Computed values

formula	symmetry	case	theory	result
Zr<sub>2</sub>Pt<sub>3</sub>Se<sub>10</sub>	C2/m	-	LDA	direction-averaged hole mass m<sub>h</sub> (harmonic mean) 1.337 m_e
CaPtPb<sub>2</sub>O<sub>6</sub>	Cmmm	-	PBEsol	N(E) within ~0.4 eV of E<sub>F</sub> 0.340 states/eV per atom
ThOHCl	R-3m	sheet, 2-layer slab	HSE06+D3(BJ)	electron affinity (EA) 3.28 eV
HfTiGe	P-62m	(10-10) surface, 18.2 Å film	r2SCAN+SOC	theoretical band gap 0.00 eV